Relaxed structures from a DFT study of As on N's site at the perfect screw dislocation in BN (F-43m)

They can include metastable forms and reference structures, such as a clean host or a free molecule. Learned potentials proposed many of the starting structures, and made any amorphous part.

The defect in the dipole's cell (AsB288N287), relaxed in r2SCAN:
576
Lattice="13.5706 -12.5353 1.2763 13.1723 12.5353 -1.2763 0 0 10.2107" pbc="T T T"
N 7.887 5.972 -0.605
B 9.383 6.469 -0.479
N 9.388 8.009 -0.46
N 10.881 3.876 -0.352
N 16.781 6.034 -0.35
B 18.26 6.568 -0.423
N 15.314 3.931 -0.268
B 12.355 4.412 -0.309
B 16.782 4.474 -0.322
N 12.349 5.976 -0.336
B 13.822 6.516 -0.31
N 13.817 8.081 -0.287
B 10.863 8.554 -0.347
B 15.287 8.621 -0.278
N 10.863 10.121 -0.268
N 13.87 1.82 -0.152
B 15.324 2.366 -0.187
N 15.271 10.188 -0.202
B 12.326 10.673 -0.18
N 12.471 -0.294 0.033
B 9.507 0.19 0.011
B 25.172 0.229 -0.014
B 2.753 0.283 0.018
B 13.908 0.252 -0.014
B 16.92 -1.809 0.189
N 8.153 -0.388 0.247
B 7.05 0.385 0.244
N 2.715 1.85 0.164
B 4.163 2.394 0.248
N 11.047 -2.401 0.254
N 4.162 3.946 0.338
N 9.575 -4.48 0.458
B 19.916 -3.966 0.505
N 19.916 -2.439 0.481
B 8.085 -1.859 0.484
N 7.132 1.859 0.506
B 22.032 2.376 0.51
N 22.011 3.914 0.525
B 5.639 4.465 0.457
As 21.517 -0.377 0.567
B 7.132 6.508 0.605
B 6.574 -3.893 0.772
N 6.572 -2.332 0.818
B 21.44 -2.187 0.752
N 20.426 1.984 0.831
B 8.652 2.323 0.793
N 8.643 3.882 0.765
B 18.999 4.501 0.838
N 10.127 5.952 0.845
N 19.005 6.047 0.811
N 5.085 -4.41 0.871
N 17.525 3.961 0.948
B 10.133 4.397 0.867
B 11.606 6.488 0.919
B 16.038 6.545 0.947
N 11.603 8.049 0.942
B 20.08 0.593 0.99
B 17.519 2.406 1.036
N 13.102 3.901 1.001
B 14.571 4.442 0.997
N 14.565 6.006 0.968
N 16.033 8.11 0.967
B 13.073 8.591 0.999
B 3.556 -1.806 1.082
N 11.661 1.792 1.081
N 16.072 1.852 1.116
B 13.118 2.334 1.083
N 13.062 10.157 1.076
B 14.519 10.703 1.116
N 25.885 -0.292 1.236
N 10.289 -0.323 1.344
N 14.664 -0.265 1.302
N 3.504 -0.235 1.25
B 11.715 0.22 1.268
B 0.572 0.255 1.287
B 4.927 0.322 1.33
B 16.102 0.285 1.259
B 23.098 0.33 1.281
B 14.705 -1.833 1.433
N 18.982 -0.21 1.381
N 11.895 -10.726 1.464
B 13.341 -10.188 1.468
N 13.251 -2.376 1.47
B 10.298 -1.881 1.528
N 4.91 1.876 1.523
N 13.312 -8.623 1.554
B 14.776 -8.089 1.559
N 14.766 -6.528 1.587
B 11.803 -6.029 1.635
B 16.236 -5.996 1.61
N 11.797 -4.474 1.606
N 16.227 -4.434 1.588
B 13.265 -3.937 1.55
B 17.699 -3.912 1.628
N 17.682 -2.338 1.55
B 19.153 -1.838 1.599
N 22.858 1.837 1.6
B 10.336 -8.108 1.693
N 10.322 -6.555 1.712
N 8.836 -2.419 1.705
B 6.369 2.405 1.707
N 19.21 -6.524 1.756
B 8.828 -3.947 1.778
N 6.39 3.937 1.782
N 20.702 -4.483 1.876
B 21.244 4.459 1.904
N 7.888 5.977 1.95
B 7.325 -5.987 1.961
N 7.328 -4.436 1.965
B 7.888 4.426 1.954
B 22.214 -4.01 2.059
N 22.214 -2.481 2.107
N 19.741 3.986 2.086
B 9.381 6.479 2.076
B 18.26 6.565 2.133
N 9.383 8.024 2.094
B 4.336 -3.892 2.204
B 5.789 -1.793 2.25
N 9.429 1.772 2.229
B 19.705 2.465 2.181
N 10.881 3.877 2.201
B 12.355 4.413 2.244
B 16.782 4.473 2.237
N 12.349 5.977 2.217
N 16.781 6.033 2.204
B 13.822 6.517 2.243
B 10.858 8.567 2.205
N 4.319 -2.324 2.282
B 23.687 -1.893 2.277
N 18.255 1.894 2.333
B 10.897 2.309 2.282
N 15.314 3.931 2.286
N 13.816 8.081 2.266
B 15.286 8.621 2.275
N 10.852 10.129 2.28
N 13.871 1.82 2.401
B 15.326 2.366 2.372
N 15.269 10.188 2.351
B 12.312 10.675 2.373
N 1.314 -0.263 2.526
N 23.713 -0.314 2.47
N 5.7 -0.206 2.532
B 13.91 0.251 2.54
B 18.233 0.329 2.546
N 12.471 -0.295 2.585
N 16.834 -0.237 2.598
B 9.507 0.19 2.564
B 25.135 0.23 2.562
B 2.751 0.284 2.574
N 14.091 -10.71 2.704
B 15.539 -10.168 2.741
B 12.499 -1.86 2.723
N 2.715 1.851 2.719
B 11.135 -10.175 2.83
N 15.522 -8.605 2.825
N 14.011 -4.452 2.838
B 15.478 -3.917 2.831
N 11.046 -2.402 2.807
N 15.457 -2.352 2.753
B 16.912 -1.813 2.752
N 8.153 -0.388 2.8
B 7.05 0.385 2.796
B 4.163 2.396 2.802
N 11.096 -8.625 2.909
B 12.565 -8.102 2.865
B 16.988 -8.069 2.879
N 12.551 -6.545 2.889
N 16.984 -6.512 2.909
B 14.021 -6.012 2.864
B 11.05 -3.956 2.894
N 4.163 3.95 2.892
B 9.573 -6.028 3.038
B 18.463 -5.991 2.984
N 9.574 -4.483 3.012
N 18.457 -4.431 2.962
N 19.939 -2.352 3.007
B 8.084 -1.859 3.036
B 5.64 4.47 3.009
B 19.946 -3.922 3.062
N 7.132 1.86 3.058
B 22.008 2.355 3.081
N 22.008 3.904 3.083
N 8.08 -6.53 3.17
B 7.133 6.525 3.154
B 6.574 -3.894 3.325
B 21.451 -1.881 3.302
B 8.652 2.324 3.346
N 8.643 3.884 3.317
N 5.085 -4.411 3.424
N 6.572 -2.333 3.371
N 21.52 -0.382 3.419
N 20.495 1.878 3.359
B 10.132 4.4 3.419
B 18.999 4.495 3.402
N 10.126 5.96 3.396
N 19.004 6.044 3.367
N 17.522 3.961 3.508
N 14.565 6.007 3.521
B 11.604 6.493 3.47
B 16.038 6.546 3.5
N 11.601 8.055 3.494
N 16.032 8.11 3.519
B 3.555 -1.806 3.635
B 20.401 0.395 3.587
N 11.66 1.791 3.633
B 13.118 2.334 3.636
B 17.52 2.402 3.608
N 13.102 3.901 3.553
B 14.57 4.442 3.551
B 13.071 8.594 3.551
N 13.057 10.159 3.628
N 16.068 1.852 3.675
B 14.515 10.703 3.668
N 25.866 -0.292 3.792
N 3.503 -0.235 3.804
B 11.714 0.219 3.82
B 22.88 0.207 3.795
B 0.559 0.255 3.843
B 16.091 0.28 3.825
N 10.289 -0.324 3.896
N 14.655 -0.266 3.859
N 19.068 -0.211 3.867
B 4.927 0.322 3.883
N 11.884 -10.731 4.022
B 13.334 -10.191 4.025
N 13.247 -2.378 4.023
B 14.699 -1.834 3.986
N 13.309 -8.626 4.108
B 14.775 -8.09 4.113
N 14.766 -6.528 4.14
N 16.23 -4.432 4.14
B 13.263 -3.939 4.103
N 17.683 -2.331 4.099
B 10.297 -1.882 4.08
B 19.158 -1.8 4.136
N 22.808 1.765 4.142
N 4.91 1.877 4.076
B 11.8 -6.033 4.189
B 16.238 -5.994 4.163
N 11.795 -4.476 4.159
B 17.705 -3.902 4.18
B 10.328 -8.116 4.251
N 10.319 -6.56 4.267
N 19.213 -6.515 4.308
B 8.827 -3.949 4.331
N 8.836 -2.42 4.257
B 6.369 2.406 4.259
N 6.391 3.941 4.334
N 20.702 -4.454 4.42
B 7.323 -5.99 4.517
N 7.328 -4.438 4.517
B 7.887 4.431 4.504
B 21.241 4.447 4.457
N 7.887 5.987 4.498
B 22.2 -3.958 4.593
N 22.205 -2.423 4.641
N 19.749 3.957 4.626
B 9.378 6.492 4.621
N 9.378 8.046 4.638
B 19.733 2.4 4.746
B 18.259 6.567 4.684
B 4.336 -3.892 4.756
N 4.319 -2.323 4.834
B 23.668 -1.88 4.833
B 5.789 -1.793 4.802
N 9.428 1.772 4.78
B 10.896 2.308 4.833
N 10.881 3.876 4.751
N 15.312 3.932 4.84
B 12.355 4.413 4.795
B 16.782 4.473 4.791
N 12.349 5.978 4.768
N 16.78 6.035 4.757
B 13.822 6.517 4.795
N 13.816 8.082 4.817
B 10.854 8.574 4.755
B 15.286 8.621 4.826
N 10.851 10.132 4.837
N 18.272 1.874 4.88
B 15.324 2.365 4.925
N 15.269 10.188 4.902
B 12.308 10.675 4.924
N 23.662 -0.329 5.01
N 13.868 1.82 4.955
N 1.308 -0.264 5.077
N 12.467 -0.295 5.138
N 5.7 -0.206 5.083
N 16.85 -0.24 5.131
B 9.506 0.19 5.116
B 13.905 0.25 5.093
B 25.089 0.223 5.104
B 2.748 0.284 5.125
B 18.305 0.299 5.087
N 14.083 -10.712 5.259
B 15.535 -10.168 5.295
N 15.454 -2.353 5.303
B 12.497 -1.861 5.276
B 16.908 -1.81 5.295
B 7.05 0.385 5.348
N 2.713 1.85 5.271
B 11.092 -10.221 5.38
N 15.52 -8.606 5.378
B 12.552 -8.116 5.418
B 16.988 -8.068 5.432
N 12.544 -6.553 5.442
B 14.018 -6.017 5.416
N 14.009 -4.455 5.39
B 11.049 -3.958 5.447
B 15.477 -3.918 5.383
N 11.044 -2.403 5.36
N 8.153 -0.388 5.352
B 4.163 2.396 5.354
N 4.162 3.949 5.444
N 11.075 -8.65 5.463
N 16.984 -6.511 5.461
B 18.464 -5.985 5.536
N 18.458 -4.426 5.515
N 19.933 -2.341 5.548
B 9.57 -6.032 5.592
N 9.572 -4.484 5.564
B 19.945 -3.901 5.61
B 8.084 -1.859 5.589
N 7.132 1.86 5.61
N 22.003 3.904 5.639
B 5.64 4.471 5.561
N 8.078 -6.533 5.723
B 21.956 2.34 5.666
B 7.133 6.527 5.705
B 21.444 -1.832 5.843
B 6.573 -3.894 5.877
N 6.572 -2.333 5.923
B 8.651 2.324 5.897
N 8.643 3.884 5.867
B 19.002 4.493 5.942
N 10.127 5.955 5.941
N 19.005 6.044 5.912
N 5.085 -4.41 5.976
N 20.481 1.892 5.954
B 10.132 4.399 5.966
B 11.605 6.49 6.019
N 11.604 8.051 6.043
N 21.528 -0.402 6.064
B 17.532 2.393 6.148
N 13.1 3.901 6.105
N 17.525 3.958 6.054
B 14.569 4.443 6.102
N 14.564 6.008 6.073
B 16.037 6.547 6.051
N 16.032 8.111 6.072
B 13.073 8.592 6.101
B 3.556 -1.806 6.186
N 11.659 1.791 6.185
N 16.071 1.85 6.222
B 13.116 2.334 6.187
N 13.062 10.158 6.177
B 14.519 10.703 6.217
N 25.852 -0.293 6.338
B 22.843 0.173 6.348
N 10.288 -0.324 6.449
N 14.656 -0.267 6.406
N 3.504 -0.235 6.354
N 18.993 -0.245 6.391
B 11.713 0.219 6.372
B 0.553 0.254 6.389
B 4.927 0.321 6.434
B 16.098 0.279 6.361
B 14.698 -1.834 6.536
N 11.86 -10.742 6.576
B 13.319 -10.198 6.577
N 13.246 -2.378 6.575
N 17.671 -2.342 6.65
B 10.297 -1.882 6.633
B 19.12 -1.779 6.64
B 20.407 0.342 6.598
N 4.91 1.876 6.627
N 13.301 -8.632 6.66
B 14.77 -8.093 6.665
N 14.763 -6.531 6.692
B 11.797 -6.036 6.741
B 16.236 -5.995 6.715
N 11.794 -4.477 6.712
N 16.227 -4.435 6.692
B 13.262 -3.941 6.655
B 17.701 -3.903 6.731
N 22.791 1.777 6.722
B 10.319 -8.125 6.803
N 10.318 -6.563 6.819
N 8.836 -2.419 6.81
B 6.368 2.405 6.811
N 19.214 -6.514 6.86
B 8.827 -3.948 6.883
N 6.389 3.937 6.885
N 20.705 -4.451 6.972
B 21.245 4.462 7.002
N 7.887 5.975 7.048
B 7.324 -5.989 7.066
N 7.328 -4.436 7.069
B 22.204 -3.963 7.148
B 7.886 4.426 7.054
N 22.222 -2.429 7.225
N 19.745 3.989 7.175
B 9.383 6.471 7.167
B 18.26 6.568 7.233
N 9.391 8.006 7.181
B 4.336 -3.891 7.308
N 9.428 1.772 7.333
B 19.753 2.451 7.251
N 10.88 3.877 7.304
B 12.354 4.413 7.347
B 16.782 4.474 7.336
N 12.348 5.977 7.321
N 16.78 6.035 7.307
B 13.822 6.517 7.347
B 10.864 8.556 7.304
N 4.319 -2.323 7.386
B 23.675 -1.889 7.392
B 5.789 -1.792 7.354
N 18.274 1.881 7.424
B 10.896 2.309 7.386
N 15.313 3.932 7.389
N 13.816 8.081 7.37
B 15.286 8.622 7.379
N 10.868 10.119 7.388
N 13.868 1.82 7.505
B 15.324 2.365 7.471
N 15.27 10.188 7.455
B 12.326 10.672 7.472
N 1.314 -0.264 7.622
N 23.675 -0.32 7.578
N 5.7 -0.207 7.635
B 13.907 0.251 7.642
B 18.266 0.297 7.598
N 12.469 -0.295 7.69
N 16.833 -0.24 7.685
B 9.506 0.19 7.669
B 25.109 0.225 7.651
B 2.751 0.283 7.673
N 14.079 -10.714 7.808
B 15.533 -10.17 7.845
B 12.498 -1.86 7.828
B 16.904 -1.81 7.843
N 2.714 1.849 7.82
B 11.083 -10.222 7.933
N 15.518 -8.607 7.929
N 14.009 -4.456 7.942
B 15.476 -3.919 7.934
N 11.046 -2.402 7.912
N 15.452 -2.354 7.856
N 8.153 -0.388 7.905
B 7.05 0.385 7.9
B 4.163 2.394 7.905
N 11.075 -8.648 8.016
B 12.55 -8.116 7.97
B 16.987 -8.07 7.984
N 12.544 -6.553 7.994
N 16.984 -6.512 8.013
B 14.017 -6.017 7.968
B 11.05 -3.956 7.999
N 4.161 3.946 7.995
B 9.572 -6.027 8.142
B 18.464 -5.988 8.088
N 9.574 -4.481 8.116
N 18.46 -4.426 8.067
N 19.964 -2.341 8.125
B 8.085 -1.859 8.141
B 5.638 4.464 8.113
B 19.949 -3.91 8.164
N 7.132 1.859 8.162
B 22.005 2.37 8.181
N 22.016 3.923 8.189
N 8.08 -6.524 8.274
B 20.434 0.447 8.311
B 7.129 6.507 8.255
B 6.574 -3.893 8.429
B 21.476 -1.911 8.441
B 8.651 2.323 8.45
N 8.643 3.881 8.421
N 5.085 -4.409 8.527
N 6.572 -2.332 8.475
N 20.505 1.965 8.498
B 10.132 4.396 8.522
B 19 4.507 8.486
N 10.127 5.951 8.499
N 19.004 6.052 8.465
N 17.523 3.964 8.601
N 14.564 6.007 8.626
B 11.606 6.486 8.575
B 16.038 6.546 8.603
N 11.604 8.048 8.599
N 16.033 8.11 8.625
B 3.556 -1.806 8.738
N 11.66 1.792 8.738
B 13.117 2.334 8.739
B 17.523 2.405 8.677
N 13.101 3.901 8.658
B 14.57 4.442 8.654
B 13.074 8.591 8.656
N 13.065 10.157 8.733
N 16.068 1.853 8.77
B 14.522 10.703 8.772
N 21.581 -0.381 8.897
N 25.888 -0.292 8.879
N 3.504 -0.235 8.906
N 19.056 -0.205 8.932
B 11.715 0.22 8.925
B 22.987 0.213 8.889
B 0.573 0.254 8.934
B 16.089 0.284 8.906
N 10.289 -0.323 9.002
N 14.657 -0.266 8.961
B 4.927 0.321 8.987
N 11.869 -10.737 9.126
B 13.326 -10.195 9.126
N 13.249 -2.377 9.128
B 14.701 -1.833 9.09
N 13.304 -8.629 9.212
B 14.772 -8.092 9.216
N 14.764 -6.53 9.244
N 16.228 -4.433 9.243
B 13.264 -3.939 9.208
N 17.682 -2.333 9.199
B 10.298 -1.881 9.185
B 19.129 -1.777 9.188
N 4.91 1.875 9.18
B 11.801 -6.031 9.292
B 16.236 -5.997 9.267
N 11.796 -4.474 9.264
B 17.703 -3.907 9.281
N 22.828 1.792 9.262
B 10.329 -8.111 9.352
N 10.323 -6.555 9.371
N 19.21 -6.525 9.412
B 8.828 -3.946 9.436
N 8.837 -2.418 9.362
B 6.368 2.404 9.364
N 6.389 3.935 9.439
N 20.701 -4.485 9.524
B 21.249 4.468 9.548
B 7.325 -5.984 9.617
N 7.329 -4.434 9.622
B 7.887 4.423 9.61
B 22.221 -4.037 9.682
N 22.239 -2.54 9.738
N 19.743 3.997 9.723
B 19.735 2.477 9.769
B 4.336 -3.892 9.861
N 4.319 -2.323 9.939
B 23.72 -1.922 9.937
B 5.789 -1.792 9.907
N 9.429 1.771 9.887
B 10.897 2.308 9.94
N 18.263 1.898 9.959
N 23.78 -0.317 10.095
B 18.258 0.351 10.077
N 1.317 -0.263 10.178
N 5.7 -0.207 10.189
N 16.857 -0.233 10.233
N 14.089 -10.711 10.358
B 15.537 -10.169 10.396
N 15.462 -2.349 10.409
B 12.5 -1.859 10.381
B 11.117 -10.204 10.483
N 15.52 -8.607 10.481
B 12.559 -8.109 10.522
B 16.985 -8.073 10.536
N 12.548 -6.548 10.547
B 14.02 -6.014 10.521
N 14.012 -4.452 10.495
B 15.48 -3.916 10.487
N 11.086 -8.638 10.568
N 16.979 -6.519 10.566
B 18.454 -6.004 10.64
N 18.442 -4.454 10.619
B 11.051 -3.955 10.552
B 9.574 -6.024 10.694
N 8.081 -6.522 10.827
